Computed values

Within r2SCAN (VASP, relaxed), the gallium dopant occupying germanium site 3 in atomic plane 1, surrounded by 1 Ti, 2 Ge and 1 Si atoms, in sample 2 of the interface between Si0.5Ge0.5 and amorphous Ti0.33(Si,Ge)0.67 is found to have a segregation energy E_seg from the bulk of -0.159 eV, a change in electron Schottky barrier height of 0.140 eV and a ΔV (doped − undoped) of -2.48 Å^3.